First-principles data

Compound & System & Theory & Remark & Binding energy (positive if bound) relative to interstitial H 4.5 Å into the amorphous Si2N2O (Fermi level at the VBM of Si) [eV] & Binding energy (positive if bound) relative to interstitial H 4.5 Å into the amorphous Si2N2O (Fermi level at mid-gap of Si) [eV] & Binding energy (positive if bound) relative to interstitial H 4.5 Å into the amorphous Si2N2O (Fermi level at the CBM of Si) [eV] \\
\hline
an N dangling bond (backed by two Si) with added H near the interface of Si2N2O on Si(001) & 4.6 Å into the amorphous Si2N2O from interface 1 & HSE & one site in one model; a lower structure may be missing; not checked against measurements & 0.75 & 0.75 & 0.75 \\